formula  symmetry  theory  result
TlLaO₂  R-3m, No. 166  r2SCAN  clamped-ion dielectric permittivity ε(∞) 5.91; wavenumber of the softest optical phonon -38 1/cm; maximum vibrational wavenumber 430 1/cm
SmNb17O44  I-4  r2SCAN  clamped-ion dielectric permittivity ε(∞) 5.20; wavenumber of the softest optical phonon -60 1/cm; ω_max(Γ) with LO–TO splitting 1001 1/cm; largest principal component of the Born dynamical charge on niobium 8.92 e; largest principal refractive index 2.28
LiVO₃  R3c, No. 161  r2SCAN  clamped-ion dielectric permittivity ε(∞) 5.45; min. optical phonon freq. (Γ point) 184 1/cm; ω_max(Γ) with LO–TO splitting 930 1/cm
N-Nb₂O₅  -  r2SCAN  clamped-ion dielectric permittivity ε(∞) 4.88; wavenumber of the softest optical phonon -83 1/cm; ω_max(Γ) with LO–TO splitting 1017 1/cm; largest principal component of the Born dynamical charge on niobium 10.28 e; largest principal refractive index 2.29